DFT results

According to PBEsol on HSE06 geometries, a pair made of Mg on the Si site and N on the O site in low quartz (silicon(IV) oxide) (charge -1, spin 1, about C1 symmetry, nucleus: Mg with 3 O at 1.84 to 1.86 Å and 1 N at 2.12 Å, part of the defect, 2.12 Å from the atom with the most spin) (remark: the isotropic part lacks core polarization) has an isotropic HFCC of magnesium-25 of 1.66 MHz and a magnesium-25 anisotropic HFCC b defined by A∥ = a$_{iso}$ + 2b of -0.35 MHz.

According to HSE06 on r2SCAN geometries, an O atom (bonded to 2 In and 2 Zn at 1.95 to 2.23 Å) in amorphous In-Zn oxide (In:Zn = 1:2) (defect-free, quenched sample 2) (remark: such values missed their lab check; a learned potential made the glass) has a C_Q (e²qQ/h) of ¹⁷O of 2.73 MHz.

According to r2SCAN-D4//PBE0-D3(BJ), the gas-phase reaction Al(iPr-amd)Cl2 → AlHCl2 + CH3CH(CH3)NC(CH3)NC(CH3)CH3 (iPr-amd: N,N'-diisopropylacetamidinate) (remark: the same calculation in ωB97M-V missed its lab check on main-group barriers; the saddle lies below the separated products; a bond opens before this saddle, over an unknown barrier) has an Eyring activation enthalpy at 298 K (single step) of 169.9 kJ mol⁻¹.

At the RPBE on r2SCAN+rVV10 geometries level, a short-circuited Rh(111)/Hf$_{0.5}$Zr$_{0.5}$O$_{2}$(111)/Rh(111) capacitor with the film in the ferroelectric Pca2_1 phase (8 cation layers thick, ordered alloy, fcc Rh strained to match the film, abrupt interfaces, single domain, polarization relative to cubic fluorite) (remark: the same calculation in r2SCAN+rVV10 missed its lab check; includes any change in the interface's bonding) shows an electron barrier with polarization pointing away from the electrode minus that with it pointing toward the electrode of -0.10 eV.